Computed values

γ-TiAl in P4/mmm, tetragonal was studied in PBEsol (remark: doubtful: the cell and its end members may not have kept one structure), where its enthalpy of mixing ΔH<sub>mix</sub> with respect to pure Fm-3m aluminum and Fm-3m titanium equals -439.7 meV atom⁻¹.